Compound, Space group, Method, Result
NbW₆Al intermetallic, R3̄m, r2SCAN+SOC, theoretical energy gap 0.0 eV
Au₅Zn intermetallic, P6̄2m, DFT-PBEsol, E_f -0.1 eV atom⁻¹